Within RPBE, a (001)-oriented Pt4TlAs4P2 surface (No. 9) (remark: on the first side of (001), nearest to Pt) is found to have an energy of CH4's fragments side by side in RPBE of 1.31 eV.